| compound | symmetry | case | theory | remark | result |
|---|---|---|---|---|---|
| cubic AlSb (aluminium antimonide) | F-43m, no. 216 | perfect dislocation of pure screw character, Burgers vector b = 1/2⟨110⟩, ξ = ⟨110⟩, lowest-energy core configuration among those tried, dipole supercell, d_core–core = 21 Å | r²SCAN | not checked against measurements | shortest Al-Sb bond (at the core) 2.63 Å; longest Al-Sb bond (at the core) 2.81 Å; Sb-Sb bond length (at the core) 2.91 Å; Al-Al bond length (at the core) 2.62 Å |
| gas-phase SiCl(CH₃)₃···Al(CH₃)₃ adduct formed prior to ligand exchange to Si(CH₃)₄ and Al(CH₃)₂Cl | - | singlet state | ωB97X-D3(BJ) | - | Al-Cl distance (bond that the reaction forms) 2.57 Å; Al-Cl Mayer bond order (bond that the reaction forms) 0.30 |